compound & symmetry & method & magnetic moment [μB/atom] \\
\hline
Pt2SnBi & P-6m2 & r²SCAN & 0.0 \\
silicon(IV) sulfide (SiS$_2$) & P2$_1$/c & vdW-DF-cx & 0.0 \\